r2SCAN+rVV10 predicts that the etch step (*O)HfF3 + H2O(g) → *OH + HfF3(OH)(g) (H2O breaking the last Hf-O back bond; once the site has reacted with 2 HF; Hf in place of the reacting Si atom; the site also has a dative bond to *OH) on SiO2(101) surface in the α-cristobalite phase with a silanol number of 4.9 OH/nm² (single silanols) (1.63 nm² cell) (remark: the reference surface relaxed to a lower form) has a HOMO level of the slab before the etch step (E_vac = 0) of -8.51 eV, a vacuum-referenced lowest unoccupied eigenvalue of the slab prior to the step of -1.92 eV, an E_HOMO − E_vac of the slab (after the step, any gaseous product desorbed) of -8.13 eV and an E_LUMO − E_vac of the slab (after the step, any gaseous product desorbed) of -1.61 eV.